Ba2Ga2InSb4 (space group C2/m, No. 12) by r²SCAN+rVV10 -> antimony 5p density of states at the Fermi energy per eV per antimony atom 0.14
Ru2Si (space group Cm, No. 8) by DFT-r2SCAN -> ruthenium 4d density of states at the Fermi energy per eV per ruthenium atom 0.85, silicon 3p density of states at the Fermi energy per eV per silicon atom 0.11